## Zn4TeS3 (P63mc)
PET-OMat-S (machine-learned potential) results
elastic tensor component C44: 23.51 GPa
largest normal-mode wavenumber at the simulation cell's Brillouin-zone center: 297.7 cm^-1
mixing enthalpy with respect to P63mc ZnS and P63mc ZnTe: 37.09 meV/atom
νH: 0.295
longitudinal wave velocity of the polycrystalline aggregate: 4.612 km s⁻¹
transverse wave speed cT in a polycrystalline solid: 2.488 km s⁻¹

## NbZn₂Al (P4/mmm, no. 123)
SevenNet-l3i5 (machine-learned potential) results
frequency of the lowest Γ-point optical mode (negative values denote imaginary frequencies): 126.5 cm^-1

## La₂SbTe (P4/mmm, no. 123)
r²SCAN results
in-plane ρ0 × λ (⊥ c): 23.31 10⁻¹⁶ Ω m²
c-axis resistivity–mean free path product: 23.45 10⁻¹⁶ Ω m²

## In3O2 (R-3m)
r²SCAN results
remark: without LO-TO splitting
maximum zone-center phonon frequency (no LO-TO splitting): 367 cm^-1

## LuZnGa₃ (I4mm, no. 107)
HSE results
volume per atom: 18.5 A^3/atom

## Au₂Ni₃AgIn₂ (C222, no. 21)
vdW-DF-cx results
DOS within ~0.4 eV of EF: 0.717 states/eV per atom
mixing enthalpy with respect to I-4m2 AuAg₂In and I-4m2 AuNi₂In: 54.92 meV/atom

## MgZr₃Zn₂NiAl₂ (Amm2, no. 38)
HSE results
volume per atom: 17.3 A^3/atom

## sodium hafnate (C2/c, no. 15)
AM05+U results
remark: doubtful
reciprocal of the direction-averaged inverse hole effective mass: 2.958 m0

## Sc₂YAlN₄ (P3m1, no. 156)
LDA+SOC results
volume per atom: 13.3 A^3/atom

## TaGaOCl₄ (C2, no. 5)
vdW-DF2 results
theoretical minimum direct band gap: 2.556 eV

## M'-yttrium tantalate (P2/c, no. 13), +4.5% shear strain between [010] and [100]
HSE results
remark: without LO-TO splitting
maximum zone-center phonon frequency (no LO-TO splitting): 830 cm^-1
experiment: unstrained YTaO4 (M' (modified monoclinic), P2/c): highest zone-centre phonon = 818 cm⁻¹ (powder, Raman-active modes only, Raman spectroscopy)

## BClBrI (P21/m)
DD-RSH-CAM+SOC results
theoretical minimum direct band gap: 6.511 eV